DFT results

Task: estimate the harmonic transition-state theory on optB88-vdW//rev-vdW-DF2 result for MoF4(ads) → MoF3(ads) + F(ads) on the Mo(111) surface (remark: the same calculation in rev-vdW-DF2 missed its lab check on barriers; no saddle, as the path falls straight to the products; a reactant or product has no intact minimum).
Answer: log10 of the backward rate constant in s⁻¹ (300 °C, per site at unit coverages) 4.4

Q: What does harmonic transition-state theory on rev-vdW-DF2 give for the reaction of adsorbed N2H4 with adsorbed O to give adsorbed NH2NH and adsorbed OH on Ru(0001) pre-covered with 5.9 O atoms per nm² (1.02 nm² cell) (remark: this method missed its lab check on clean surfaces' barriers)?
A: The log10 of the backward rate constant in s⁻¹ (300 °C, per site at unit coverages) is 9.1.